r²SCAN gives Ni$_8$Ir (space group I4/mmm) a mean net atomic charge of Ni from Bader analysis of 0.06 e and a mean net atomic charge of Ir from Bader analysis of -0.52 e. r²SCAN gives Ni7Ga (space group P-6m2) an interband imaginary permittivity ε″ at 3 eV of 11 and an interband imaginary permittivity ε″ at 5 eV of 6.3. r²SCAN+U gives CaIrO3-type sodium nickel trifluoride an effective electron mass in the a direction of 4.5 m_0 and an electron effective mass along b of 9.2 m_0. r²SCAN gives La3YIr8 (space group R3m) a L* value of 84, an a* of 3, a CIELAB b* of 6 and a chroma C* of 7. r²SCAN+rVV10 gives Cs$_2$LaCeSe$_4$ (space group P$\bar{3}$m1) a mean net atomic charge of Cs from Bader analysis of 0.77 e, a mean net atomic charge of La from Bader analysis of 1.86 e, a mean net atomic charge of Ce from Bader analysis of 1.82 e and a mean net atomic charge of Se from Bader analysis of -1.31 e. r²SCAN predicts that BaMg$_2$F$_8$ (space group C2/m) has an E$_{form}$ of -3.18 eV per atom. r²SCAN predicts that ScMgIn$_2$ (space group P4/mmm) has a real part of the dielectric function at 633 nm of -4.0 and an ε$_2$ at 633 nm of 31. r²SCAN gives Y$_2$InGa$_2$ (space group P4/mbm) a rigidity modulus of 49.9 GPa, a modulus of elasticity of 122 GPa, a Poisson ratio of 0.23, a mass per unit volume of 6.27 g/cc, a modulus of hydrostatic compression of 74.5 GPa and an elastic anisotropy index Aᵁ of 0.33. r²SCAN predicts that Y$_2$PdPt$_3$In$_2$ (space group P3m1) has a minimum Pt–In interatomic distance of 2.74 Å, a minimum Pd–In interatomic distance of 2.75 Å and a minimum Y–Pt interatomic distance of 2.97 Å. r²SCAN gives Sr$_2$CuOsO$_6$ (space group I4/m) an elastic tensor component C$_{16}$ of -0.6 GPa. r²SCAN predicts that CaFe2O4-type NaRh$_2$O$_4$ has a net magnetization of 0.16 T and a spin polarization P at the Fermi energy of -44 %. r²SCAN+U predicts that BaLaCoO$_4$ (space group Cm) has an electron occupation of the 5p subshell per barium atom of 5.8, an occupied Ba 5p band center relative to the Fermi level of -11.03 eV, an electron occupation of the 5d subshell per lanthanum atom of 1.2, an occupied La 5d band center relative to the Fermi level of -3.07 eV, an electron occupation of the 4f subshell per lanthanum atom of 0.2 and an occupied La 4f band center relative to the Fermi level of -2.31 eV. r²SCAN+rVV10 gives LaCuSb2 (space group P4/nmm) a maximum ρλ over the transport axes of 84.4 ×10⁻¹⁶ Ω m². r²SCAN shifted to the HSE06 gap predicts that YZnSbO (space group P4/nmm) has a refractive index extrapolated to infinite wavelength of 3.26, an ε$_{inf}$ of 10.6, a n at 589 nm of 3.84, a double refraction at long wavelengths of 0.106, a 589 nm birefringence of 0.308 and a direct absorption onset at α = 1 μm⁻¹ of 2.20 eV. r²SCAN gives YMn2C2 (space group Fddd) an unscreened Drude plasma frequency ħω_p of 2.06 eV, a smallest eigenvalue of the unscreened plasma frequency tensor of 1.92 eV, a first (lowest) plasmon energy of 11.47 eV, an α$_s$ (opaque sample) of 50 %, a visible light transmittance of a 10 nm film of 31 % and a spectral width of the indefinite-permittivity range of 0.00 eV. r²SCAN gives BaCeV2O8 (space group P-3m1) an electron occupation of the 5p subshell per barium atom of 5.9, an occupied Ba 5p band center relative to the valence band maximum of -10.16 eV, an electron occupation of the 5d subshell per cerium atom of 1.3, an occupied Ce 5d band center relative to the valence band maximum of -2.76 eV, an electron occupation of the 4f subshell per cerium atom of 0.9 and an occupied Ce 4f band center relative to the valence band maximum of -1.49 eV. r²SCAN gives Sc$_2$Cu$_3$Zn (space group P6$_3$/mmc) a DOS(E$_F$) of 0.64 per eV per atom. r²SCAN predicts that LuAgSn (space group P6$_3$mc) has a σ$_{abs}$/V for a small spherical nanoparticle in water at λ = 400–700 nm of 12 μm²/μm³ and a σ$_{abs}$/V for a small spherical nanoparticle in water at λ = 700–1350 nm of 2.8 μm²/μm³. HSE predicts that La2Ni2SbAs (space group P-6m2) has a theoretical energy band gap of 0.00 eV. HSE gives ZnGa2Te2S2 (space group C2) a theoretical energy band gap of 1.77 eV. r²SCAN gives Mg$_2$Pt$_4$Zn$_3$ (space group C2/m) a mean Bader atomic volume of magnesium of 5.0 Å^3, a mean Bader atomic volume of platinum of 21.6 Å^3 and a mean Bader atomic volume of zinc of 12.1 Å^3. r²SCAN predicts that Cu$_2$Ge$_3$O$_8$ (space group C2/m) has a m$_e$* of 46.00 m_0. r²SCAN+SOC predicts that KAgYBr$_5$ (space group C2/c) has a r2SCAN+SOC band gap of 3.49 eV. r²SCAN+U+rVV10 shifted to the HSE06 gap predicts that NpTiCl6 (space group C2/m) has a refractive index extrapolated to infinite wavelength of 1.97, an ε$_{inf}$ of 3.89, a n at 589 nm of 2.34, a double refraction at long wavelengths of 0.270, a 589 nm birefringence of 0.897 and a direct absorption onset at α = 1 μm⁻¹ of 2.17 eV.